Task: estimate the HSE06 result for the C-Hf pair (C_Al–Hf_Al) in alpha-aluminum(III) oxide (lowest-energy configuration for each charge state) (remark: not checked against measurements).
Answer: lowest principal value of the force dipole tensor at defect charge q = +2, Fermi level at the top of the valence band (positive when it dilates the crystal) 13.3 eV, intermediate principal component of the defect elastic dipole in charge state +2, Fermi energy at the valence-band maximum, positive for a defect that expands the host 13.3 eV and P_max(q = +2, EF = E_VBM), largest eigenvalue of the elastic dipole tensor (positive = expansion) 35.6 eV